Computed values

When tetragonal Ag3 Ca1 La2 (P4/mmm) is calculated with DFT (r2SCAN) (remark: metallic, and in good metals electrons carry most of the heat), the bulk/shear modulus ratio is 2.60, the longitudinal elastic wave velocity (v_l) is 3.28 km/s, the shear-wave speed c_s is 1.65 km/s, the average acoustic velocity is 1.85 km/s, the θ_Debye is 184 K and the minimum lattice thermal conductivity is 0.41 W m⁻¹ K⁻¹.
We ran DFT (r2SCAN) on tetragonal Ca1 Pd2 Sb2 (P4/nmm) and found that its average Bader volume of Ca is 15.3 Å^3, its average Bader volume of Pd is 22.7 Å^3 and its average Bader volume of Sb is 26.3 Å^3.
We ran r2SCAN+U on tetragonal Ba1 Co1 O5 Sr2 (I4/mcm) and found that its spacing between the uppermost valence band and the next one of like spin is 0.00 eV.
When cubic Rh1 Sc2 Zn1 (Fm-3m) is calculated with DFT (r2SCAN), the electronic DOS at the Fermi energy is 0.56 per eV per atom.
We ran DFT (r2SCAN) on rhombohedral Ga1 Mn2 Pd4 Sb1 (R-3m) and found that its net magnetization is 1.11 Bohr magnetons per atom.
When trigonal Ac1 Ca1 O6 Re1 (P312) is calculated with DFT (r2SCAN), the VB1–VB2 splitting is 0.17 eV.
We ran r2SCAN+rVV10 on hexagonal Cl9 Cs3 Ru2 (P63/mmc) and found that its CBM effective mass is 44.00 m₀.
We ran r2SCAN+U shifted to the HSE06 gap on orthorhombic Ba1 F5 Ni1 (Immm) and found that its long-wavelength refractive index is 1.66, its high-frequency dielectric constant is 2.76, its real part of the complex refractive index at 589 nm is 1.69, its zero-frequency electronic birefringence Δn(0) is 0.112, its Δn at 589 nm is 0.122 and its Abbe value is 30.
We ran r2SCAN+rVV10 on trigonal Ca2 Se3 Y1 (P-3m1) and found that its E_form is -2.23 eV per atom.
We ran DFT (r2SCAN) on monoclinic Cu1 Mo1 Pt4 (C2/m) and found that its Drude plasma frequency is 5.16 eV, its root-mean-square Fermi velocity is 4.83 ×10⁵ m/s, its product of resistivity and mean free path is 9.66 ×10⁻¹⁶ Ω m², its minimum plasma frequency is 3.74 eV, its highest plasma frequency ω_p in any direction is 6.97 eV and its resistivity scaling figure of merit ρλ for the best axis is 5.76 ×10⁻¹⁶ Ω m².
When rhombohedral Ca2 Lu1 O6 Sb1 (R-3) is calculated with r2SCAN shifted to the HSE06 gap, the photon energy hν at the 1 per micron onset of direct absorption is 5.90 eV, the calculated absorption edge offset above E_g is 0.31 eV, the photon energy hν at the 10 per micron onset of direct absorption is 6.49 eV, the α_direct at λ = 589 nm is 0.00 per μm and the maximum theoretical PV efficiency for a 0.5-micrometer-thick absorber (direct absorption only) is 0.0 %.
When monoclinic Co3 Ni7 (C2/m) is calculated with DFT (r2SCAN), the ρλ along the worst axis is 8.86 ×10⁻¹⁶ Ω m² and the spin polarization of the current is 62 %.
When tetragonal Co5 Sc2 Si2 Ti1 (P4/mbm) is calculated with DFT (r2SCAN), the saturation magnetization is 0.26 T and the P(E_F) is 91 %.
When monoclinic In9 Ni2 (P2/m) is calculated with DFT (r2SCAN), the nearest-neighbour bond length d(Ni–In) is 2.62 Å and the nearest-neighbour In–In distance is 3.02 Å.
We ran r2SCAN + spin-orbit coupling on LiTlPo (P4/nmm) and found that its valence-band spin-splitting energy is 0.00 meV, its k-linear spin-splitting coefficient of the valence band is 0.00 eV Å, its conduction band spin-splitting energy is 0.00 meV and its conduction-band spin-splitting coefficient α is 0.00 eV Å.
When monoclinic O9 Ru1 Se3 (Cc) is calculated with DFT (r2SCAN), the principal EFG component V_zz at the Ru site is 14.5 ×10²¹ V/m², the EFG asymmetry parameter η at the Ru site is 0.36, the magnitude of the Ru quadrupole coupling constant is 161 MHz and the highest ν_NQR(Ru) is 47.2 MHz.